DFT results

Q: What does r2SCAN+rVV10 on rescaled rev-vdW-DF2 geometries give for substitutional C on the Ta site 0.9 Å below the N-terminated ε-TaN(10$\bar{1}$1) surface (C relaxes off the site) (remark: the same calculation in rev-vdW-DF2 missed its lab check on pure metals; a host atom moved far off its site)?
A: The substitution energy of C for Ta (C referenced to gas-phase CH$_{4}$ minus 2 H$_{2}$, Ta to solid Ta) is 4.55 eV and the segregation energy relative to the equivalent site 3.3 Å below the surface (negative if this site is favored) is -2.54 eV.